Relaxed structures from a DFT study of these cases:
- an N vacancy with added 2 H near the interface of Si3N4 on the polar faces of GaN
- an N vacancy near the interface of Si3N4 on the polar faces of GaN

They can include metastable forms and reference structures, such as a clean host or a free molecule. Learned potentials proposed many of the starting structures, and made any amorphous part.

A periodic cell (Ga75H23N145Si50, net moment 1 μB), relaxed in r2SCAN:
293
Lattice="11.4786 0 0 -0.4415 11.4701 0 -0.2932 -0.2245 23.9293" pbc="T T T"
H 7.253 10.224 0.037
N 10.148 1.227 0.447
N 0.018 6.629 0.55
N 9.176 4.405 0.687
N 1.67 0.433 0.827
N 6.992 1.958 0.784
N 3.831 2.718 0.828
N 0.753 3.564 0.837
N 6.13 4.973 0.755
N 3.036 5.775 0.846
N 2.13 8.853 0.788
N 10.519 9.632 0.783
N 4.293 11.108 0.756
N 8.282 7.362 0.948
N 5.248 8.075 0.883
N 7.404 10.379 1.024
Ga 8.732 2.497 1.251
Ga 9.216 10.967 1.323
Ga 6.525 0.265 1.43
Ga 3.356 0.907 1.438
Ga 0.39 1.677 1.358
Ga 5.687 3.161 1.398
Ga 10.943 4.874 1.422
Ga 4.738 6.244 1.376
Ga 1.771 7.032 1.363
Ga 10.119 7.839 1.359
Ga 3.879 9.352 1.413
Ga 0.822 10.185 1.375
Ga 2.573 4.085 1.461
Ga 7.839 5.559 1.463
Ga 6.967 8.602 1.603
N 0.344 1.742 3.334
N 8.792 2.504 3.268
N 10.965 4.836 3.341
N 4.805 6.279 3.348
N 10.085 7.847 3.321
N 3.853 9.41 3.313
N 9.199 10.93 3.303
N 6.529 0.189 3.385
N 3.455 0.962 3.386
N 5.652 3.244 3.355
N 2.562 4.004 3.403
N 7.873 5.548 3.384
N 1.691 7.097 3.351
N 0.792 10.13 3.35
N 6.933 8.592 3.526
Ga 5.106 8.077 3.947
Ga 1.671 0.454 3.982
Ga 10.083 1.232 3.993
Ga 7.012 1.984 3.956
Ga 3.896 2.737 4.021
Ga 0.798 3.509 3.997
Ga 9.212 4.265 3.987
Ga 6.107 5.007 4.01
Ga 3.019 5.803 3.982
Ga -0.055 6.607 4.02
Ga 8.333 7.33 4.049
Ga 2.106 8.88 4.012
Ga 10.518 9.647 3.982
Ga 7.436 10.42 4.024
Ga 4.329 11.173 4.016
H 4.533 8.281 5.473
N 7.034 1.948 5.926
N 9.239 4.27 5.937
N 6.173 4.921 5.943
N 10.537 9.65 5.942
N 1.685 0.466 5.956
N 10.106 1.226 5.956
N 3.906 2.755 5.973
N 0.823 3.515 5.953
N 3.06 5.812 5.95
N -0.028 6.585 5.966
N 8.386 7.342 5.98
N 2.129 8.908 5.968
N 7.48 10.41 5.967
N 4.34 11.23 5.961
H 5.86 7.457 6.424
Ga 6.571 0.182 6.6
Ga 3.434 0.99 6.617
Ga 0.385 1.74 6.625
Ga 8.775 2.489 6.588
Ga 5.696 3.176 6.594
Ga 2.584 4.027 6.605
Ga 10.998 4.794 6.594
Ga 7.905 5.547 6.567
Ga 4.852 6.15 6.615
Ga 1.752 7.106 6.593
Ga 10.137 7.876 6.61
Ga 3.914 9.459 6.581
Ga 0.809 10.164 6.625
Ga 9.236 10.918 6.619
Ga 7.046 8.639 6.665
N 8.773 2.492 8.543
N 5.682 3.22 8.547
N 11.008 4.789 8.547
N 7.895 5.559 8.507
N 1.739 7.085 8.535
N 3.913 9.342 8.526
N 6.564 0.184 8.564
N 3.459 0.96 8.574
N 0.404 1.728 8.6
N 2.59 4.013 8.562
N 4.801 6.261 8.559
N 10.136 7.901 8.561
N 7.05 8.63 8.599
N 0.831 10.149 8.596
N 9.235 10.911 8.58
Ga 9.222 4.295 9.133
Ga -0.031 6.597 9.144
Ga 8.372 7.338 9.147
Ga 5.263 8.07 9.128
Ga 10.103 1.227 9.204
Ga 7.009 1.968 9.195
Ga 3.911 2.744 9.221
Ga 0.846 3.511 9.247
Ga 6.152 4.998 9.17
Ga 3.024 5.793 9.207
Ga 2.15 8.855 9.217
Ga 7.469 10.407 9.219
Ga 4.336 11.134 9.173
Ga 1.721 0.441 9.287
Ga 10.562 9.678 9.294
N 10.078 1.239 11.144
N 9.213 4.334 11.057
N 6.158 4.975 11.118
N -0.042 6.63 11.064
N 8.367 7.364 11.058
N 5.258 8.039 11.07
N 4.291 11.085 11.109
N 7.007 1.954 11.163
N 3.909 2.751 11.176
N 0.841 3.523 11.244
N 3.017 5.796 11.151
N 2.16 8.828 11.177
N 7.447 10.395 11.18
N 1.731 0.425 11.269
N 10.57 9.74 11.327
Ga 6.487 0.151 11.724
Ga 8.788 2.559 11.705
Ga 10.974 4.864 11.66
Ga 7.886 5.614 11.729
Ga 4.811 6.246 11.705
Ga 10.111 7.894 11.743
Ga 7.013 8.579 11.701
Ga 3.947 9.273 11.747
Ga 5.68 3.21 11.782
Ga 1.69 7.047 11.822
Ga 3.504 0.958 11.865
Ga 0.366 1.708 11.859
Ga 2.615 4.047 11.928
Ga 9.144 10.998 11.885
Ga 0.944 10.101 12.012
H 3.777 1.113 13.446
H 0.223 1.516 13.396
N 6.107 -0.012 13.553
N 8.956 2.946 13.557
N 10.803 5.196 13.593
N 8.091 5.769 13.644
N 5.022 6.096 13.602
N 10.008 7.816 13.639
N 6.992 8.275 13.594
N 1.412 7.122 13.744
N 4.069 8.674 13.742
N 2.957 4.271 13.802
N 9.034 -0.012 13.943
N 5.586 3.128 13.87
H -0.005 4.53 14.01
N 1.577 9.81 13.961
H 6.557 3.377 14.094
Si 9.16 4.567 14.09
H 4.275 9.613 14.121
Si 8.41 7.415 14.153
Si 5.505 7.603 14.195
Si -0.208 6.832 14.272
Si 4.563 4.644 14.357
H 0.453 2.651 14.457
Si 2.394 8.331 14.483
H 9.33 10.96 14.495
Si 5.601 1.321 14.578
Si 6.966 11.166 14.622
Si 8.841 1.708 14.717
N 0.557 3.391 15.157
N 7.26 1.366 15.282
Si 2.18 3.899 15.269
Si 0.901 10.589 15.254
N 1.525 0.797 15.505
N 10.675 10.635 15.681
N 3.373 2.731 15.848
N 9.21 4.319 15.757
N 4.659 0.449 15.907
N 10.102 1.828 15.916
N 5.7 7.64 15.907
N 8.475 7.854 15.86
N 6.594 10.165 15.929
N -0.381 6.783 16.021
N 4.714 4.827 16.088
Si 10.621 3.451 16.18
N 2.811 8.035 16.171
Si -0.097 0.796 16.284
Si 3.023 1.169 16.28
H 9.051 5.11 16.367
N 1.956 5.25 16.397
Si 7.044 8.58 16.444
Si 9.81 7.578 16.902
Si 4.382 7.92 16.902
N 1.294 10.02 16.898
Si 5.275 10.856 16.92
Si 4.541 3.336 16.981
H 6.426 2.055 17.06
Si 3.451 5.389 17.201
Si 0.505 5.745 17.159
Si -0.358 10.189 17.302
N 4.254 9.568 17.534
N 11.08 4.202 17.619
Si 2.516 9.159 17.605
N 5.7 2.354 17.717
H 6.813 6.04 17.838
N 2.589 1.349 17.926
N 10.308 8.908 17.945
N -0.14 0.307 18.007
N 9.399 6.429 18.093
N 4.067 6.692 18.103
N 6.86 0.113 18.172
N 3.497 3.998 18.196
N 7.09 8.759 18.156
H 2.041 0.609 18.338
H 8.75 2.13 18.64
N 0.607 6.739 18.596
Si 7.928 5.984 18.797
Si 2.666 2.729 18.932
Si 7.376 10.353 18.881
Si 5.919 1.268 19.147
N 9.645 2.197 19.12
Si 10.063 3.879 19.055
N 8.356 4.417 19.334
N 2.108 8.843 19.338
Si 10.364 0.677 19.421
Si 10.566 6.506 19.379
N 8.981 10.664 19.507
Si 10.112 9.289 19.648
Si 6.504 8.119 19.722
Si 4.279 6.271 19.826
N 4.976 -0.069 19.943
Si 1.607 7.262 19.948
N 1.293 3.024 19.963
N 3.808 2.301 20.115
N 10.925 4.971 20.082
N 5.431 4.896 20.164
N 2.568 5.855 20.278
N 7.499 6.853 20.25
N 9.897 7.766 20.325
N 4.896 7.918 20.274
N 6.641 9.749 20.318
N 6.399 2.466 20.366
Si 7.117 4.028 20.434
N 2.139 0.317 20.502
Si 1.122 4.649 20.617
N -0.027 9.883 20.603
Si 1.718 10.062 20.581
Si 4.895 3.364 20.749
Si 3.773 0.741 20.783
Si 4.78 9.733 20.799
N 10.986 0.931 21.137
Si 1.127 1.595 21.052
H -0.387 10.695 21.119
Si 8.69 7.367 21.477
H 0.164 8.229 21.527
N 0.703 7.364 21.57
N 3.137 9.878 21.671
Si 7.256 10.093 21.919
N 8.36 0.281 22.149
N 7.364 4.293 22.171
N 0.768 4.827 22.326
N 8.195 8.741 22.328
N 4.514 3.639 22.407
N 9.541 6.023 22.369
N 5.527 10.148 22.4
H 7.562 0.818 22.513
N 4.076 0.947 22.457
Si 9.799 1.253 22.502
N 1.671 2.3 22.535
N 10.116 3.029 22.523
H 5.502 6.118 22.562
Si -0.169 6.235 22.655
Si 8.966 4.391 22.84
Si 5.79 4.717 22.935
Si 4.05 10.838 22.942
Si 3.424 2.409 23.037
Si 0.375 3.348 23.044
H 1.861 8.609 23.694
H 10.145 9.387 23.692
H 5.038 7.903 23.795
H 7.925 7.313 23.869

A periodic cell (Ga75H23N145Si50, charge -2, net moment 1 μB), relaxed in r2SCAN:
293
Lattice="11.4786 0 0 -0.4415 11.4701 0 -0.2932 -0.2245 23.9293" pbc="T T T"
H 7.281 10.215 0.032
N 10.161 1.221 0.436
N 0.029 6.632 0.54
N 9.181 4.405 0.677
N 6.142 4.962 0.741
N 1.682 0.425 0.818
N 7.001 1.952 0.763
N 3.836 2.714 0.823
N 0.756 3.561 0.832
N 3.037 5.77 0.807
N 2.155 8.853 0.809
N 10.538 9.63 0.786
N 4.301 11.098 0.761
N 8.291 7.363 0.939
N 5.258 8.071 0.871
N 7.418 10.375 1.019
Ga 8.737 2.494 1.26
Ga 9.232 10.963 1.335
Ga 6.54 0.262 1.438
Ga 3.364 0.902 1.45
Ga 0.401 1.67 1.362
Ga 5.697 3.151 1.398
Ga 10.948 4.876 1.427
Ga 4.74 6.237 1.364
Ga 1.787 7.028 1.372
Ga 10.128 7.839 1.368
Ga 0.841 10.18 1.397
Ga 2.58 4.09 1.461
Ga 7.845 5.562 1.464
Ga 3.906 9.341 1.455
Ga 6.971 8.597 1.608
N 0.357 1.74 3.332
N 8.801 2.512 3.267
N 5.656 3.232 3.344
N 10.972 4.841 3.342
N 4.816 6.261 3.297
N 10.098 7.851 3.322
N 9.219 10.932 3.303
N 6.545 0.194 3.382
N 3.467 0.957 3.386
N 2.567 4.001 3.395
N 7.877 5.554 3.377
N 1.71 7.095 3.353
N 3.894 9.401 3.355
N 0.821 10.123 3.364
N 6.945 8.597 3.516
Ga 1.685 0.452 3.997
Ga 10.092 1.237 3.998
Ga 7.022 1.989 3.965
Ga 3.9 2.736 4.028
Ga 0.802 3.51 4.003
Ga 9.213 4.278 3.996
Ga 6.103 5.005 3.996
Ga 3.04 5.799 3.994
Ga -0.041 6.614 4.028
Ga 5.133 8.06 4.023
Ga 2.146 8.874 4.045
Ga 10.539 9.649 3.995
Ga 7.452 10.423 4.039
Ga 4.35 11.179 4.047
Ga 8.336 7.343 4.061
H 4.489 7.585 5.412
N 7.046 1.984 5.926
N 9.225 4.306 5.944
N 6.149 4.913 5.923
N 1.695 0.469 5.964
N 10.115 1.248 5.958
N 3.895 2.763 5.977
N 0.803 3.513 5.956
N 3.013 5.762 5.961
N -0.033 6.612 5.972
N 8.331 7.398 5.979
N 2.253 8.905 5.987
N 10.581 9.661 5.95
N 7.524 10.474 5.966
N 4.356 11.294 5.973
Ga 6.593 0.221 6.592
Ga 3.443 0.993 6.626
Ga 0.388 1.738 6.629
Ga 8.783 2.517 6.587
Ga 5.687 3.188 6.589
Ga 2.561 4.012 6.616
Ga 10.992 4.816 6.592
Ga 7.863 5.597 6.555
Ga 4.815 6.153 6.607
Ga 1.769 7.121 6.593
H 5.955 7.284 6.641
Ga 10.096 7.897 6.599
Ga 6.815 8.737 6.624
Ga 4.191 9.419 6.555
Ga 0.885 10.143 6.623
Ga 9.262 10.927 6.617
N 8.77 2.509 8.547
N 7.875 5.577 8.504
N 1.73 7.095 8.543
N 6.566 0.205 8.566
N 3.456 0.974 8.59
N 0.4 1.733 8.609
N 5.674 3.231 8.551
N 2.575 4.011 8.579
N 11 4.802 8.552
N 4.762 6.257 8.587
N 10.122 7.913 8.557
N 7.024 8.657 8.593
N 3.917 9.361 8.555
N 0.841 10.157 8.602
N 9.239 10.924 8.584
Ga 9.206 4.318 9.122
Ga -0.043 6.616 9.134
Ga 8.342 7.371 9.115
Ga 5.249 8.075 9.131
Ga 10.098 1.238 9.201
Ga 7.005 1.982 9.193
Ga 3.907 2.754 9.225
Ga 0.831 3.518 9.25
Ga 6.132 5.016 9.163
Ga 3.003 5.795 9.217
Ga 2.167 8.868 9.206
Ga 7.467 10.414 9.202
Ga 4.337 11.14 9.164
Ga 1.72 0.45 9.291
Ga 10.567 9.686 9.278
N 8.36 7.378 11.046
N 10.074 1.251 11.149
N 9.204 4.346 11.057
N 6.153 4.991 11.118
N -0.05 6.642 11.064
N 5.254 8.044 11.087
N 4.291 11.102 11.118
N 7.003 1.964 11.171
N 3.909 2.766 11.193
N 3.002 5.802 11.167
N 2.157 8.837 11.185
N 7.449 10.403 11.176
N 1.737 0.443 11.302
N 0.831 3.532 11.255
N 10.572 9.749 11.327
Ga 10.965 4.877 11.649
Ga 6.495 0.153 11.717
Ga 8.783 2.571 11.701
Ga 7.88 5.63 11.714
Ga 4.801 6.254 11.701
Ga 10.101 7.907 11.729
Ga 7.009 8.591 11.695
Ga 3.943 9.284 11.74
Ga 3.52 0.973 11.846
Ga 5.688 3.232 11.787
Ga 1.681 7.06 11.818
Ga 0.356 1.72 11.866
Ga 2.603 4.056 11.93
Ga 9.145 11.002 11.872
Ga 0.94 10.107 12.009
H 0.194 1.546 13.406
N 6.096 -0.061 13.542
H 3.969 1.193 13.502
N 8.946 2.953 13.56
N 10.795 5.203 13.592
N 8.085 5.778 13.64
N 5.007 6.105 13.605
N 10.002 7.822 13.636
N 6.987 8.28 13.597
N 2.951 4.267 13.809
N 1.405 7.127 13.751
N 4.062 8.675 13.755
N 5.584 3.161 13.856
N 9.011 0.004 13.959
H -0.011 4.538 14.001
N 1.583 9.812 13.977
H 6.552 3.388 14.108
Si 9.151 4.574 14.083
Si 8.404 7.421 14.146
H 4.27 9.618 14.12
Si 5.498 7.61 14.191
Si 4.563 4.646 14.348
Si -0.215 6.838 14.266
H 0.437 2.658 14.446
Si 5.495 1.29 14.503
Si 2.392 8.333 14.486
H 9.309 10.972 14.496
Si 6.941 11.181 14.626
Si 8.8 1.714 14.716
N 0.548 3.387 15.159
N 7.205 1.375 15.252
Si 2.174 3.892 15.268
Si 0.895 10.588 15.259
N 1.509 0.797 15.506
N 10.669 10.629 15.685
N 3.361 2.717 15.85
N 9.201 4.329 15.753
N 4.626 0.416 15.909
N 10.076 1.83 15.918
N 5.695 7.637 15.909
N 8.472 7.859 15.859
N 6.581 10.167 15.932
N -0.385 6.785 16.02
N 4.707 4.818 16.085
Si 10.606 3.45 16.172
N 2.804 8.03 16.18
Si -0.119 0.796 16.275
Si 3.01 1.155 16.285
H 9.055 5.123 16.361
N 1.951 5.242 16.402
Si 7.037 8.582 16.438
Si 9.806 7.582 16.899
Si 4.377 7.913 16.904
N 1.293 10.027 16.909
Si 5.259 10.849 16.915
H 6.394 2.02 17.023
Si 4.536 3.324 16.97
Si 3.451 5.379 17.199
Si 0.499 5.743 17.153
Si -0.361 10.194 17.306
N 4.252 9.556 17.546
N 11.07 4.201 17.612
Si 2.513 9.154 17.605
N 5.691 2.335 17.7
H 6.812 6.041 17.832
N 2.575 1.343 17.929
N 10.307 8.909 17.947
N -0.152 0.311 18.003
N 9.397 6.432 18.09
N 4.066 6.681 18.102
N 6.857 0.108 18.168
N 3.498 3.987 18.192
N 7.09 8.755 18.154
H 2.025 0.607 18.344
H 8.748 2.128 18.625
N 0.604 6.735 18.592
Si 7.925 5.985 18.791
Si 2.664 2.724 18.93
Si 7.371 10.349 18.878
Si 10.058 3.877 19.047
Si 5.916 1.263 19.136
N 9.636 2.196 19.117
N 8.351 4.416 19.321
N 2.104 8.837 19.338
Si 10.359 0.679 19.42
Si 10.565 6.504 19.376
N 8.977 10.663 19.505
Si 10.108 9.288 19.648
Si 6.503 8.116 19.72
Si 4.278 6.264 19.823
N 4.972 -0.071 19.937
Si 1.605 7.256 19.945
N 1.289 3.021 19.956
N 3.804 2.294 20.114
N 10.92 4.967 20.073
N 5.43 4.89 20.153
N 7.498 6.85 20.246
N 6.395 2.463 20.35
N 2.566 5.848 20.271
N 9.896 7.764 20.321
N 4.895 7.912 20.271
N 6.637 9.747 20.314
Si 7.117 4.023 20.426
N 2.138 0.311 20.502
Si 1.116 4.642 20.614
N -0.03 9.881 20.6
Si 1.716 10.056 20.582
Si 4.893 3.358 20.742
Si 3.772 0.734 20.785
Si 4.778 9.732 20.797
Si 1.125 1.591 21.049
N 10.986 0.928 21.126
H -0.388 10.699 21.112
Si 8.691 7.362 21.476
H 0.166 8.222 21.521
N 0.704 7.357 21.558
N 3.136 9.874 21.667
Si 7.253 10.094 21.917
N 8.359 0.279 22.146
N 7.37 4.285 22.157
N 0.764 4.821 22.317
N 8.194 8.74 22.313
N 4.518 3.63 22.397
N 9.544 6.019 22.359
N 5.524 10.145 22.392
H 7.572 0.807 22.547
N 4.077 0.938 22.456
Si 9.806 1.245 22.512
N 1.674 2.299 22.525
N 10.12 3.024 22.512
H 5.509 6.102 22.545
Si -0.164 6.233 22.661
Si 8.97 4.385 22.838
Si 5.797 4.705 22.933
Si 3.427 2.403 23.038
Si 0.376 3.344 23.045
Si 4.05 10.83 22.953
H 1.9 8.619 23.716
H 10.181 9.394 23.694
H 5.038 7.92 23.784
H 7.933 7.312 23.861

A periodic cell (Ga75H23N145Si50, charge +2, net moment 1 μB), relaxed in r2SCAN:
293
Lattice="11.4786 0 0 -0.4415 11.4701 0 -0.2932 -0.2245 23.9293" pbc="T T T"
Ga 7.189 8.643 0.17
N 10.177 1.209 0.45
N 0.03 6.632 0.556
N 9.178 4.389 0.701
N 5.324 8.065 0.653
N 1.705 0.419 0.847
N 7.008 1.932 0.807
N 3.842 2.702 0.842
N 0.766 3.566 0.845
N 6.153 4.948 0.759
N 10.588 9.623 0.821
N 4.313 11.078 0.79
N 3.076 5.778 0.85
N 8.383 7.276 0.863
N 2.233 8.848 0.854
N 7.495 10.453 0.86
Ga 8.748 2.481 1.26
Ga 4.797 6.257 1.335
Ga 6.543 0.23 1.443
Ga 0.424 1.672 1.357
Ga 5.699 3.14 1.398
Ga 10.95 4.867 1.427
Ga 1.799 7.025 1.351
Ga 10.165 7.843 1.409
Ga 0.901 10.172 1.416
Ga 9.295 10.958 1.381
Ga 3.387 0.894 1.464
Ga 2.596 4.083 1.453
Ga 7.84 5.54 1.501
Ga 4.02 9.303 1.479
H 6.875 8.593 2.569
N 0.373 1.731 3.337
N 8.813 2.498 3.278
N 10.976 4.833 3.348
N 4.819 6.25 3.308
N 1.701 7.087 3.344
N 9.249 10.927 3.332
N 6.558 0.175 3.394
N 3.495 0.929 3.412
N 5.667 3.232 3.36
N 2.575 3.981 3.393
N 7.883 5.542 3.408
N 10.114 7.853 3.35
N 3.968 9.322 3.428
N 0.848 10.114 3.386
N 6.976 8.599 3.582
Ga 3.016 5.781 3.942
Ga 1.701 0.451 4.001
Ga 10.114 1.245 4.008
Ga 7.031 1.986 3.954
Ga 3.912 2.724 4.022
Ga 0.81 3.502 3.997
Ga 9.227 4.259 3.998
Ga 6.114 4.992 4
Ga -0.036 6.595 4.029
Ga 8.371 7.316 4.03
Ga 2.155 8.849 4.018
Ga 10.565 9.646 4.011
Ga 7.483 10.449 4.019
Ga 5.176 7.954 4.082
Ga 4.372 11.147 4.051
N 7.028 2.002 5.927
N 9.223 4.301 5.944
N 6.136 5.019 5.94
N 2.992 5.795 5.913
N 1.703 0.469 5.972
N 10.116 1.254 5.965
N 3.911 2.765 5.972
N 0.811 3.52 5.952
N -0.058 6.603 5.972
N 8.317 7.382 5.973
N 2.196 8.884 5.974
N 10.558 9.659 5.961
N 7.508 10.478 5.964
N 4.367 11.217 5.994
H 5.428 8.729 6.314
Ga 4.754 6.203 6.534
Ga 6.588 0.245 6.623
Ga 3.447 1.009 6.636
Ga 0.395 1.75 6.644
Ga 8.778 2.516 6.601
Ga 5.684 3.232 6.601
Ga 2.567 4.017 6.608
Ga 10.991 4.802 6.606
Ga 7.889 5.57 6.579
Ga 1.724 7.098 6.606
Ga 10.121 7.893 6.628
Ga 0.831 10.169 6.645
Ga 9.27 10.957 6.638
Ga 7.143 8.748 6.673
Ga 3.853 9.526 6.694
N 8.768 2.516 8.547
N 5.672 3.26 8.544
N 7.888 5.588 8.505
N 4.8 6.336 8.471
N 1.725 7.112 8.537
N 6.56 0.217 8.573
N 3.456 0.989 8.584
N 0.402 1.748 8.609
N 2.587 4.042 8.558
N 11.001 4.809 8.551
N 10.118 7.924 8.565
N 7.023 8.657 8.565
N 3.9 9.387 8.582
N 0.831 10.166 8.606
N 9.23 10.932 8.588
Ga 9.214 4.318 9.145
Ga 10.099 1.254 9.221
Ga 7.003 2.009 9.21
Ga 3.903 2.776 9.235
Ga 6.136 5.044 9.152
Ga 3.02 5.826 9.197
Ga -0.046 6.615 9.158
Ga 8.356 7.361 9.157
Ga 5.247 8.106 9.152
Ga 7.463 10.443 9.235
Ga 4.333 11.184 9.214
Ga 1.717 0.464 9.306
Ga 0.841 3.536 9.262
Ga 2.13 8.873 9.257
Ga 10.556 9.7 9.314
N 9.196 4.359 11.062
N 6.136 5.01 11.097
N 3.01 5.822 11.137
N -0.058 6.653 11.071
N 8.347 7.396 11.057
N 5.245 8.064 11.076
N 4.277 11.115 11.132
N 10.065 1.262 11.154
N 6.992 1.984 11.168
N 3.895 2.778 11.181
N 0.827 3.548 11.249
N 2.147 8.849 11.198
N 7.432 10.417 11.183
N 1.719 0.446 11.28
N 10.556 9.762 11.335
Ga 6.477 0.181 11.74
Ga 8.775 2.584 11.716
Ga 10.957 4.886 11.674
Ga 7.867 5.639 11.729
Ga 4.795 6.269 11.716
Ga 6.997 8.606 11.722
Ga 5.665 3.242 11.789
Ga 1.674 7.064 11.835
Ga 10.095 7.916 11.757
Ga 3.933 9.3 11.772
Ga 3.486 0.987 11.885
Ga 0.353 1.732 11.872
Ga 2.6 4.073 11.936
Ga 9.13 11.023 11.904
Ga 0.929 10.123 12.035
H 0.211 1.536 13.406
H 3.752 1.142 13.463
N 6.087 0.002 13.56
N 8.936 2.962 13.565
N 10.781 5.213 13.603
N 8.068 5.786 13.642
N 5 6.109 13.606
N 9.986 7.834 13.648
N 6.969 8.291 13.605
N 2.929 4.292 13.81
N 1.389 7.135 13.753
N 4.047 8.692 13.752
N 9.014 0.004 13.948
N 5.564 3.149 13.873
H -0.03 4.546 14.024
N 1.551 9.826 13.973
H 6.533 3.401 14.105
Si 9.136 4.584 14.096
H 4.253 9.627 14.138
Si 8.388 7.428 14.161
Si 5.48 7.616 14.203
Si -0.232 6.848 14.285
Si 4.537 4.659 14.366
H 0.423 2.667 14.472
Si 2.369 8.346 14.492
H 9.309 10.976 14.504
Si 5.578 1.336 14.584
Si 6.945 11.182 14.63
Si 8.816 1.727 14.728
N 0.527 3.408 15.17
N 7.236 1.381 15.291
Si 2.149 3.918 15.279
Si 0.868 10.601 15.266
N 1.491 0.809 15.517
N 10.642 10.644 15.696
N 9.182 4.338 15.763
N 4.629 0.46 15.908
N 10.072 1.844 15.932
N 3.341 2.745 15.856
N 5.671 7.647 15.914
N 8.448 7.86 15.869
N 6.567 10.175 15.933
N -0.411 6.799 16.038
N 4.683 4.839 16.098
Si 10.591 3.468 16.192
N 2.783 8.046 16.18
Si -0.129 0.808 16.296
Si 2.993 1.182 16.285
H 9.017 5.129 16.37
N 1.921 5.264 16.418
Si 7.015 8.588 16.441
Si 9.778 7.59 16.916
Si 4.353 7.928 16.909
N 1.263 10.03 16.909
Si 5.241 10.863 16.915
Si 4.51 3.345 16.989
H 6.394 2.064 17.068
Si 3.42 5.398 17.211
Si 0.468 5.762 17.178
Si -0.387 10.198 17.314
N 4.228 9.576 17.544
N 11.044 4.221 17.636
Si 2.489 9.171 17.61
N 5.666 2.36 17.727
H 6.775 6.038 17.818
N 2.563 1.356 17.935
N -0.173 0.315 18.021
N 10.277 8.918 17.967
N 9.362 6.458 18.125
N 4.041 6.699 18.113
N 6.826 0.117 18.172
N 3.471 4.007 18.211
N 7.062 8.762 18.156
H 2.013 0.616 18.343
H 8.737 2.138 18.633
N 0.554 6.758 18.625
Si 7.883 5.978 18.782
Si 2.634 2.737 18.939
Si 7.348 10.361 18.869
Si 5.885 1.264 19.143
N 9.614 2.21 19.145
Si 10.031 3.893 19.064
N 8.318 4.419 19.328
N 2.084 8.853 19.349
Si 10.336 0.69 19.428
Si 10.516 6.534 19.419
N 8.944 10.678 19.53
Si 6.456 8.126 19.705
Si 10.073 9.309 19.655
Si 4.243 6.264 19.829
N 4.936 -0.078 19.954
N 1.256 3.032 19.971
Si 1.576 7.271 19.951
N 3.765 2.304 20.138
N 10.876 4.988 20.108
N 5.403 4.89 20.177
N 7.431 6.841 20.243
N 2.532 5.861 20.286
N 4.857 7.923 20.285
N 6.611 9.754 20.303
N 6.365 2.45 20.375
Si 7.088 4.01 20.426
N 9.806 7.807 20.382
N 2.109 0.315 20.516
Si 1.085 4.657 20.619
N -0.065 9.883 20.617
Si 1.677 10.062 20.59
Si 3.74 0.742 20.793
Si 4.865 3.359 20.759
Si 4.704 9.721 20.788
Si 1.105 1.6 21.059
H -0.416 10.708 21.122
N 10.965 0.928 21.15
Si 8.591 7.314 21.475
H 0.128 8.241 21.535
N 0.654 7.368 21.568
N 3.085 9.857 21.697
Si 7.141 10.14 21.89
N 8.33 0.275 22.16
N 7.359 4.26 22.169
N 0.738 4.833 22.334
H 7.526 0.879 22.381
N 4.507 3.623 22.424
N 9.488 6.026 22.395
N 7.907 8.642 22.418
N 5.468 10.141 22.394
N 4.048 0.928 22.475
Si 9.803 1.246 22.514
N 1.659 2.301 22.545
N 10.109 3.019 22.536
H 5.525 6.09 22.564
Si -0.189 6.243 22.662
Si 8.95 4.353 22.849
Si 5.796 4.684 22.939
Si 3.412 2.398 23.049
Si 3.995 10.82 22.963
Si 0.371 3.351 23.054
H 4.634 7.781 23.638
H 10.28 9.405 23.729
H 1.983 8.644 23.759
H 8.432 6.733 23.873
H 7.302 10.759 23.915
